Calculated properties

PtCrSb<sub>2</sub>, thin film exposing the (10-10) face, thickness ≈ 7 Å, Bi substituted for the outermost Sb by PBEsol → magnetization M 0.81 Bohr magnetons per atom
CuAu-I-type NiMn by r2SCAN → magnetization M 2.36 Bohr magnetons per atom
PbCrO4 in Cmmm, (010) surface, 13.4 Å film by PBEsol → avg. NN distance r<sub>NN</sub> 1.950 angstrom, separation of the film's two opposite outermost atomic planes 12.45 angstrom, minimum distance between any two atoms 1.831 angstrom
Sn<sub>3</sub>GeO<sub>8</sub> in C222 by PBEsol → atomic volume 12.9 Å³ per atom